According to RPBE, a single Nb atom adsorbed at the B step edge (triangular microfacet) of Ti(0001) (remark: the adatom is metastable, as it's lower once it enters or rearranges the surface) has an energy at the lower step edge relative to the terrace of -1.065 eV. At the GGA-PBEsol level, an isolated Ir adatom at a close-packed step edge of Pt(100) (remark: the adatom is metastable, as it's lower once it enters or rearranges the surface; functionals disagree on its spin) shows an energy at the lower step edge relative to the terrace of -0.336 eV. At the RPBE level, an isolated Sn adatom at a close-packed step edge of Nb(110) (remark: the slab's magnetism may be an artefact) shows an energy at the lower step edge relative to the terrace of -0.936 eV. According to RPBE, an isolated Al adatom at a close-packed step edge of Ag(100) has an energy at the lower step edge relative to the terrace of -0.255 eV. According to RPBE, a single Ta atom adsorbed at the B step edge (triangular microfacet) of Ru(0001) has an energy at the lower step edge relative to the terrace of -0.671 eV. According to r2SCAN+rVV10, a single Mn adatom at an A step (with a square microfacet) of Cu(111) has an energy at the lower step edge relative to the terrace of -0.637 eV. At the RPBE level, an isolated Ti adatom at a close-packed step edge of V(110) shows an energy at the lower step edge relative to the terrace of -0.706 eV. At the GGA-PBEsol level, a single Bi adatom at a B step (with a triangular microfacet) of Al(111) shows an energy at the lower step edge relative to the terrace of -0.415 eV.